Simulation summary

compound & space group & system & functional & remark & substitutional energy [eV] \\
\hline
orthorhombic copper indium ditelluride & Pmn21 & magnesium-on-copper substitution, site fraction 1/8 & rev-vdW-DF2 & doubtful: it includes the strain energy of another functional's geometry & -0.95 \\
monoclinic Fe2CoGaC & P2/m & nitrogen-on-carbon substitution, site fraction 1/6 & r2SCAN+rVV10 & doubtful: it includes the strain energy of another functional's geometry & -0.80 \\
monoclinic CaGa4O7 & C2/c & molybdenum-on-gallium substitution (site 2 of 2), site fraction 1/16 & BEEF-vdW & doubtful: it includes the strain energy of another functional's geometry & 3.03 \\
monoclinic La2Cu2Ga & C2/m & gold-on-copper substitution, site fraction 1/14 & SevenNet-l3i5 (machine-learned potential) & - & -1.00 \\
monoclinic Ag2SnSe2Te & Cm & bismuth-on-tellurium substitution, site fraction 1/6 & r²SCAN & - & 0.91 \\
tetragonal AgZnGa & I4mm & indium-on-zinc substitution, site fraction 1/9 & PET-MAD-S 1.6 (machine-learned potential) & - & 0.32 \\
tetragonal CsLiHgTe2 & I-4m2 & antimony-on-mercury substitution, site fraction 1/5 & PET-OMat-S (machine-learned potential) & - & 1.18 \\
Nb4Cu3 & Cmmm & Mo substituting for Nb (15-fold site), 1 in 16 & HSE & - & 0.59 \\
FePt3 & P4/mmm & W substituting for Pt (site 2 of 2), 1 in 24 & PET-OMat-S (machine-learned potential) & - & -0.10 \\
rocksalt hafnium(III) nitride & Fm-3m & gold-on-hafnium substitution, site fraction 1/27 & optPBE-vdW & - & 5.93 \\
trigonal GeBi4STe6 & P-3m1 & antimony-on-bismuth substitution (next to 6 Te), site fraction 1/12 & PET-OMAD-S (machine-learned potential) & doubtful: it includes the strain energy of another functional's geometry & 0.24 \\
Fe2Si & P-3m1 & Pt substituting for Si, 1 in 12 & BEEF-vdW & doubtful: it includes the strain energy of another functional's geometry & 2.05 \\
L12 Pt3Sn & Pm-3m & In substituting for Pt, 1 in 24 & OFR2 & doubtful: it includes the strain energy of another functional's geometry & 0.80 \\
orthorhombic SnGe5 & Pmm2 & antimony-on-germanium substitution (site 4 of 7), site fraction 1/20 & r²SCAN & - & 0.76 \\
tetragonal LaScRhSi2 & I-4m2 & aluminum-on-silicon substitution, site fraction 1/10 & HSE & - & 0.95 \\
orthorhombic MgCuO2 & Cmme & gold-on-copper substitution, site fraction 1/8 & r2SCAN+SOC & doubtful: it includes the strain energy of another functional's geometry & 2.50 \\
hexagonal Hf2InN & P63/mmc & zirconium-on-hafnium substitution, site fraction 1/16 & PET-OMAD-S (machine-learned potential) & - & -0.23 \\
tetragonal V5MnSi2 & P-4m2 & arsenic-on-silicon substitution, site fraction 1/8 & PET-OMat-S (machine-learned potential) & - & 0.20 \\
In3B3P5As & P3m1 & Ge substituting for In (site 2 of 3), 1 in 9 & r2SCAN+SOC & - & 0.51 \\
MoSi2-type Cr2Al & - & lutetium-on-chromium substitution, site fraction 1/18 & r²SCAN & doubtful & 2.38 \\
cubic BeCd3S4 & P-43m & tellurium-on-sulfur substitution, site fraction 1/16 & PET-OMat-S (machine-learned potential) & - & 0.88 \\
monoclinic Mg3Cd2Zn3O8 & Cm & nitrogen-on-oxygen substitution (site 4 of 8), site fraction 1/16 & MACE-MPA-0 (machine-learned potential) & - & 5.24 \\
rhombohedral LiInPb2O6 & R3 & mercury-on-indium substitution, site fraction 1/4 & PET-OMat-S (machine-learned potential) & - & 4.56 \\
orthorhombic La2AuCu4Si3 & C222 & indium-on-silicon substitution (4-fold site), site fraction 1/9 & PET-OMAD-S (machine-learned potential) & - & 0.18 \\
cubic yttrium(III) oxide & Ia-3 & vanadium-on-yttrium substitution (site 1 of 2), site fraction 1/16 & LAK & doubtful: it includes the strain energy of another functional's geometry & 3.96 \\
TiAl3-type Pd3In & I4/mmm & gallium-on-indium substitution, site fraction 1/8 & DFT-LDA & doubtful: it includes the strain energy of another functional's geometry & -0.03 \\
CaTi2O4-type magnesium aluminium oxide & - & arsenic-on-aluminum substitution, site fraction 1/20 & GGA-PBEsol & - & 6.55 \\
tetragonal Ir3Ga2Al & P4/mmm & indium-on-gallium substitution, site fraction 1/8 & PET-MAD-S 1.6 (machine-learned potential) & - & 1.00 \\
zinc telluride & - & manganese-on-zinc substitution, site fraction 1/16 & OFR2 & doubtful: it includes the strain energy of another functional's geometry & 0.57 \\
orthorhombic La2Cu4ZnSi3 & C222 & aluminum-on-silicon substitution (4-fold site), site fraction 1/9 & GGA-PBEsol & - & 0.35 \\
orthorhombic LaCuO3 & Imma & zinc-on-copper substitution, site fraction 1/8 & r2SCAN+rVV10 & - & -1.16 \\
hexagonal Sc2SeS & P63/mmc & phosphorus-on-selenium substitution, site fraction 1/8 & HSE & - & 0.22 \\